{"formula": "La6SiAs2Te3", "sg": "C2/m, monoclinic", "xc": "r2SCAN+rVV10", "shortest La–Si distance [Å]": 3.03, "shortest La–As distance [Å]": 3.05, "shortest La–Te distance [Å]": 3.27}
{"formula": "Li3MgNi3O8", "sg": "P1, triclinic", "xc": "r2SCAN+U", "shortest Ni–O distance [Å]": 1.84, "shortest Li–O distance [Å]": 1.95, "shortest Mg–O distance [Å]": 1.98}
{"formula": "Li2PbCeCl8", "sg": "P-1, triclinic", "xc": "r2SCAN+rVV10", "shortest Li–Cl distance [Å]": 2.32, "shortest Ce–Cl distance [Å]": 2.59, "shortest Pb–Cl distance [Å]": 2.82}
{"formula": "La2WC2", "sg": "P4_2/mnm, tetragonal", "xc": "DFT-r2SCAN", "shortest W–C distance [Å]": 2.07, "shortest La–C distance [Å]": 2.55}
{"formula": "Zr3Ir2PdZn2Al", "sg": "Amm2, orthorhombic", "xc": "DFT-r2SCAN", "shortest Pd–Al distance [Å]": 2.51, "shortest Pd–Zn distance [Å]": 2.59, "shortest Ir–Al distance [Å]": 2.66, "shortest Zr–Ir distance [Å]": 2.76}
{"formula": "FeAlIrO6", "sg": "P-31c", "xc": "r2SCAN+U", "shortest Al–O distance [Å]": 1.89, "shortest Ir–O distance [Å]": 1.92, "shortest Fe–O distance [Å]": 2.04}
{"formula": "Ru2RhAl3", "sg": "Cmmm, orthorhombic", "xc": "DFT-r2SCAN", "shortest Ru–Al distance [Å]": 2.56, "shortest Rh–Al distance [Å]": 2.58}
{"formula": "C15H18Cl2S2", "sg": "C2/c", "xc": "r2SCAN+rVV10", "shortest C–H distance [Å]": 1.09, "smallest carbon–carbon separation d_min [Å]": 1.37, "shortest C–S distance [Å]": 1.72, "shortest C–Cl distance [Å]": 1.85}
{"formula": "Nb2VRu", "sg": "P4/mmm, tetragonal", "xc": "DFT-r2SCAN", "shortest Nb–V distance [Å]": 2.72, "shortest Nb–Ru distance [Å]": 2.74}
{"formula": "MgAgAuZn2", "sg": "Cmcm, orthorhombic", "xc": "DFT-r2SCAN", "smallest zinc–zinc separation d_min [Å]": 2.54, "shortest Ag–Zn distance [Å]": 2.68, "shortest Au–Zn distance [Å]": 2.69, "shortest Mg–Au distance [Å]": 2.88}
{"formula": "CaPt3Cu2", "sg": "P6/mmm", "xc": "DFT-r2SCAN", "shortest Pt–Cu distance [Å]": 2.56, "shortest Ca–Cu distance [Å]": 3.09}
{"formula": "Sc4SnBiN2", "sg": "P-6m2, hexagonal", "xc": "DFT-r2SCAN", "shortest Sc–N distance [Å]": 2.24, "shortest Sc–Sn distance [Å]": 3.08, "shortest Sc–Bi distance [Å]": 3.11}